First-principles data

LDA run on Ag2Cu3AuSn2 [Pm], +1% biaxial strain in the (001) plane, other dimensions held finished: density of states N(E) averaged over approximately EF ± 0.2 eV = 0.275 states/eV per atom, strain energy per atom = 2.510 meV per atom, average in-plane normal stress (+ tensile, − compressive) = 2.686 GPa
PBEsol run on rocksalt niobium carbide [Fm3̄m] finished: density of states N(E) averaged over approximately EF ± 0.2 eV = 0.358 states/eV per atom, mean Fermi velocity ⟨vF⟩ = 8.206 10⁵ m/s
PBEsol run on HfVN₂ [P6̄m2] finished: density of states N(E) averaged over approximately EF ± 0.2 eV = 0.433 states/eV per atom
optB88-vdW run on Nb₂CN [P3m1], +3.6% [11̄00] uniaxial strain, lateral dimensions fixed finished: density of states N(E) averaged over approximately EF ± 0.2 eV = 0.703 states/eV per atom, mean Fermi velocity ⟨vF⟩ = 3.682 10⁵ m/s
optB88-vdW run on ScB₃N₄ [Imm2], same cell size and shape as AlB₃N₄ finished: density of states N(E) averaged over approximately EF ± 0.2 eV = 0.125 states/eV per atom
PBEsol+D3 run on eta-AuSn₄ [Ccce] finished: density of states N(E) averaged over approximately EF ± 0.2 eV = 0.441 states/eV per atom
PBEsol run on Heusler TiCo₂Mn [Fm3̄m] finished: density of states N(E) averaged over approximately EF ± 0.2 eV = 0.495 states/eV per atom, mean Fermi velocity ⟨vF⟩ = 2.777 10⁵ m/s, electron spin polarization in an energy window around EF = 53.69 %, max. atomic spin moment ms = 2.892 μ_B
SCAN run on Sn₂AuIn [Fm3̄m] (remark: doubtful) finished: density of states N(E) averaged over approximately EF ± 0.2 eV = 0.409 states/eV per atom, mean Fermi velocity ⟨vF⟩ = 8.131 10⁵ m/s